DFT results

When a Zn$_{\mathrm{Pd}}$ center (site 2 of 2) in Ti$_3$Pd$_4$Ag in Pmma, no. 51 (substitution level 1/16) is calculated with r²SCAN, the lattice parameter along the a axis is 9.131 Å, the unit-cell parameter b is 5.670 Å, the lattice parameter c is 4.779 Å, the mean dopant–neighbour distance over the 12 closest atoms is 2.795 Å and the ΔV/V (per-atom volumes) is -0.057 %. When a Hf$_{\mathrm{La}}$ center in La$_2$Sn$_2$O$_7$ in Fd-3m, no. 227 (substitution level 1/8) is calculated with r²SCAN, the lattice parameter along the a axis is 10.71 Å, the mean dopant–neighbour distance over the 8 closest atoms is 2.459 Å and the ΔV/V (per-atom volumes) is -0.514 %. When a Ni$_{\mathrm{Cu}}$ center (site 2 of 3) in Pd$_4$AuCu$_3$ in P4/mmm, no. 123 (substitution level 1/12) is calculated with PBEsol, the lattice parameter along the a axis is 3.846 Å, the lattice parameter c is 7.412 Å, the mean dopant–neighbour distance over the 12 closest atoms is 2.632 Å and the ΔV/V (per-atom volumes) is -0.187 %. We ran r²SCAN on an Y$_{\mathrm{Ag}}$ center in α-AgAlO$_2$ (14.3% Y-doped) and found that its lattice parameter along the a axis is 2.892 Å, its lattice parameter c is 18.80 Å, its mean dopant–neighbour distance over the 2 closest atoms is 2.170 Å and its ΔV/V (per-atom volumes) is 3.139 %. We ran r²SCAN on Ba4Rh2Ag in I-42d and found that its lattice parameter along the a axis is 9.844 Å and its lattice parameter c is 9.500 Å. We ran r²SCAN on Ga substituting for Si in Sc5SiS4 in I4/m (1 in 4) and found that its lattice parameter along the a axis is 8.343 Å, its lattice parameter c is 5.264 Å, its mean dopant–neighbour distance over the 6 closest atoms is 2.636 Å and its ΔV/V (per-atom volumes) is 0.129 %. We ran r²SCAN on Cu substituting for Pd (11-fold site) in Pd2Ge in P31m (1 in 18) and found that its lattice parameter along the a axis is 6.707 Å, its lattice parameter c is 3.449 Å, its mean dopant–neighbour distance over the 11 closest atoms is 2.760 Å and its ΔV/V (per-atom volumes) is -0.434 %. We ran r²SCAN on a Ru$_{\mathrm{Co}}$ center (next to 4 Al, 4 Co and 4 Ta) in TaNbCo$_3$Al$_3$ in P4mm, no. 99 (substitution level 1/12) and found that its lattice parameter along the a axis is 3.884 Å, its lattice parameter c is 7.501 Å, its mean dopant–neighbour distance over the 12 closest atoms is 2.737 Å and its ΔV/V (per-atom volumes) is 0.477 %. We ran r²SCAN on LaLuO$_3$ in P3m1, no. 156 and found that its lattice parameter along the a axis is 3.766 Å, its lattice parameter c is 5.945 Å, its crystal density is 8.229 g cm⁻³, its average nearest-neighbor distance ⟨d$_{NN}$⟩ is 2.289 Å and its smallest interatomic separation is 2.164 Å. We ran r²SCAN on Pd$_6$CuAl$_2$ in Fmmm, no. 69 and found that its lattice parameter along the a axis is 4.073 Å, its unit-cell parameter b is 10.22 Å, its lattice parameter c is 12.20 Å, its crystal density is 9.886 g cm⁻³, its average nearest-neighbor distance ⟨d$_{NN}$⟩ is 2.543 Å and its smallest interatomic separation is 2.520 Å. We ran r²SCAN on a Cd$_{\mathrm{In}}$ center in ZnIn$_2$SnP$_4$ in I-42m, no. 121 (substitution level 1/8) and found that its lattice parameter along the a axis is 5.749 Å, its lattice parameter c is 11.66 Å, its mean dopant–neighbour distance over the 4 closest atoms is 2.550 Å and its ΔV/V (per-atom volumes) is -0.253 %. When a Zn$_{\mathrm{Cr}}$ center in L12 CrPt$_3$ (substitution level 1/8) is calculated with PBEsol, the lattice parameter along the a axis is 3.862 Å, the mean dopant–neighbour distance over the 12 closest atoms is 2.751 Å and the ΔV/V (per-atom volumes) is 0.028 %. We ran r²SCAN on a Mn$_{\mathrm{Mo}}$ center in TiMoAl$_4$ in I-4m2, no. 119 (substitution level 1/4) and found that its lattice parameter along the a axis is 3.913 Å, its lattice parameter c is 23.92 Å, its mean dopant–neighbour distance over the 12 closest atoms is 2.774 Å and its ΔV/V (per-atom volumes) is -0.136 %. When Rh$_4$Cu$_5$ in I4/mmm, no. 139 is calculated with r²SCAN, the lattice parameter along the a axis is 7.870 Å, the lattice parameter c is 3.684 Å, the crystal density is 10.62 g cm⁻³, the average nearest-neighbor distance ⟨d$_{NN}$⟩ is 2.588 Å and the mean bond length at the Cu site for 12-fold coordination is 2.613 Å. When Li$_2$SiTeO$_6$ in R3, no. 146 is calculated with r²SCAN, the lattice parameter along the a axis is 4.892 Å and the lattice parameter c is 14.24 Å. We ran r²SCAN on a Na$_{\mathrm{Sr}}$ center in SrGeP$_2$ in I-42d, no. 122 (substitution level 1/8) and found that its lattice parameter along the a axis is 6.951 Å, its lattice parameter c is 7.935 Å, its mean dopant–neighbour distance over the 4 closest atoms is 2.984 Å and its ΔV/V (per-atom volumes) is -1.425 %. We ran PBEsol on a Mn$_{\mathrm{Cu}}$ center (site 2 of 3) in Co$_6$NiCu$_3$ in P3m1, no. 156 (16.7% Mn-doped) and found that its lattice parameter along the a axis is 2.461 Å, its lattice parameter c is 20.17 Å, its mean dopant–neighbour distance over the 12 closest atoms is 2.421 Å and its ΔV/V (per-atom volumes) is -0.890 %. When a Ba$_{\mathrm{Sr}}$ center (9-fold site) in Sr$_4$Nb$_3$O$_{10}$ in I4/mmm, no. 139 (substitution level 1/8) is calculated with r²SCAN, the lattice parameter along the a axis is 4.044 Å, the lattice parameter c is 28.91 Å and the ΔV/V (per-atom volumes) is 1.094 %. When TmH3 (P63/mmc) is measured, a = 3.599, c = 6.489 Å (LaF3 type (tysonite)). When TmH3 (hexagonal, P-3c1) is measured, the density is 7.84 g/cm³. We ran PBEsol on TmH$_3$ in P6$_3$/mmc, no. 194 and found that its lattice parameter along the a axis is 3.561 Å, its lattice parameter c is 6.408 Å, its crystal density is 8.115 g cm⁻³, its average nearest-neighbor distance ⟨d$_{NN}$⟩ is 2.039 Å and its smallest interatomic separation is 2.022 Å. When F substituting for O (next to 1 Ir and 5 Li) in Li4IrO5 in I4/m (6.67% F) is calculated with r²SCAN, the lattice parameter along the a axis is 6.620 Å, the lattice parameter c is 3.915 Å, the mean dopant–neighbour distance over the 6 closest atoms is 2.114 Å and the ΔV/V (per-atom volumes) is 0.901 %. We ran r²SCAN on Ba2IrGa in R3m and found that its lattice parameter along the a axis is 4.419 Å, its lattice parameter c is 26.66 Å, its crystal density is 5.927 g cm⁻³, its average nearest-neighbor distance ⟨d$_{NN}$⟩ is 2.943 Å and its mean bond length at the Ga site for 3-fold coordination is 2.552 Å. We ran r²SCAN on an Al$_{\mathrm{Sn}}$ center (4-fold site) in Pt$_2$AgSn$_4$ in R-3m, no. 166 (substitution level 1/16) and found that its lattice parameter along the a axis is 4.382 Å, its lattice parameter c is 27.66 Å, its mean dopant–neighbour distance over the 4 closest atoms is 2.623 Å and its ΔV/V (per-atom volumes) is -1.524 %. In the lab, MnAl4 (phase not stated) shows a density of 3.624 g/cm³ (X-ray). When MnAl4 in I4/m is calculated with PBEsol, the lattice parameter along the a axis is 6.229 Å, the lattice parameter c is 3.645 Å, the crystal density is 3.825 g cm⁻³, the average nearest-neighbor distance ⟨d$_{NN}$⟩ is 2.633 Å and the smallest interatomic separation is 2.627 Å. We ran HSE06 on Ge substituting for Cd in Cd2SnO4 in Pbam (25% Ge) and found that its lattice parameter along the a axis is 5.815 Å, its unit-cell parameter b is 9.748 Å, its lattice parameter c is 3.217 Å, its mean dopant–neighbour distance over the 6 closest atoms is 2.470 Å and its ΔV/V (per-atom volumes) is 2.617 %. When Ti$_4$Cu$_3$Al in P4mm, no. 99 is calculated with r²SCAN, the lattice parameter along the a axis is 2.998 Å and the lattice parameter c is 13.09 Å. We ran r²SCAN on Ga$_4$SnSb$_2$Te in I-42m, no. 121 and found that its lattice parameter along the a axis is 6.170 Å and its lattice parameter c is 12.36 Å. We ran r²SCAN on a N$_{\mathrm{C}}$ center in La$_5$Pb$_3$C in P6$_3$/mcm, no. 193 (substitution level 1/4) and found that its lattice parameter along the a axis is 9.555 Å, its lattice parameter c is 7.045 Å, its mean dopant–neighbour distance over the 6 closest atoms is 2.668 Å and its ΔV/V (per-atom volumes) is -0.752 %. We ran HSE06 on a Ti$_{\mathrm{V}}$ center in NaVO$_2$F$_2$ in P2$_1$, no. 4 (substitution level 1/4) and found that its lattice parameter along the a axis is 6.478 Å, its unit-cell parameter b is 3.545 Å, its lattice parameter c is 7.293 Å, its mean dopant–neighbour distance over the 5 closest atoms is 1.889 Å and its ΔV/V (per-atom volumes) is 1.579 %. We ran r²SCAN on a Sb$_{\mathrm{Fe}}$ center in cubic perovskite SrFeO$_3$ (substitution level 1/7) and found that its lattice parameter along the a axis is 3.871 Å, its mean dopant–neighbour distance over the 6 closest atoms is 1.957 Å and its ΔV/V (per-atom volumes) is 3.498 %. When ordered In$_{0.5}$Ga$_{0.5}$BAs$_2$ in P1, no. 1 is calculated with r²SCAN, the lattice parameter along the a axis is 3.716 Å, the unit-cell parameter b is 6.451 Å and the lattice parameter c is 6.689 Å. We ran r²SCAN on a Pd$_{\mathrm{Pt}}$ center (4-fold site) in Sr$_2$MnPt$_3$Si$_4$ in C222, no. 21 (substitution level 1/9) and found that its lattice parameter along the a axis is 6.041 Å, its unit-cell parameter b is 6.053 Å, its lattice parameter c is 10.12 Å, its mean dopant–neighbour distance over the 4 closest atoms is 2.536 Å and its ΔV/V (per-atom volumes) is 0.274 %. When a thin (010)-oriented layer of Ni$_2$SnSb (thickness ≈ 10 Å, indices referred to the ordered cell) is calculated with PBEsol, the lattice parameter along the a axis is 5.016 Å, the unit-cell parameter b is 7.884 Å, the average nearest-neighbor distance ⟨d$_{NN}$⟩ is 2.523 Å and the height difference Δz between the highest and lowest atoms is 8.856 Å.